HSE06@PBE run on 1T-tin diselenide, isolated sheet, number of layers: 3 finished: electron affinity (EA) = 5.11 eV [measured: SnSe2 (P-3m1): electron affinity = 5.18 eV (n-type)]
PBEsol run on cubic GdPt3 (Pm-3m, #221), (111) face, 11.8 Å slab finished: mean NN distance = 2.843 Å, height difference between the highest and lowest nuclei in the film = 9.768 Å, shortest interatomic contact = 2.825 Å